DFT results

1. K3PaTi2Te6 (potassium protactinium titanium telluride) [C2/m]: r2SCAN+rVV10 Vzz(Ti) -3.11 ×10²¹ V/m², asymmetry parameter η of the Ti EFG tensor 0.51, magnitude of e²qQ/h at the Ti site 18.6 MHz, highest ν_NQR(Ti) 3.87 MHz
2. SrCu2As2 (strontium copper arsenide) [I4/mmm]: DFT-r2SCAN Vzz(Sr) 0.22 ×10²¹ V/m², asymmetry parameter η of the Sr EFG tensor 0.00, magnitude of e²qQ/h at the Sr site 1.59 MHz, highest ν_NQR(Sr) 0.266 MHz, Vzz(Cu) 0.13 ×10²¹ V/m², asymmetry parameter η of the Cu EFG tensor 0.00